DFT-r2SCAN gives Mg$_{3}$ZnS$_{4}$ in P$\bar{4}$3m, no. 215 an optical transition energy (median) of 7.487 eV.